Computed values

Q: What does DFT-PBE give for Ru1 W1 (P4/mmm)?
A: The cell volume per atom is 15.0 Å³ per atom.